Crystal; Method; Remark; ΔE of reaction with adsorbates at infinite separation [eV]
cyclo[CCH2CH2CHCHCH2CH2CH]* → cyclo[CCCH2CH2CHCHCH2CH2]* + H* on Ir(100); optB88-vdW//rev-vdW-DF2; not checked against measurements; -0.70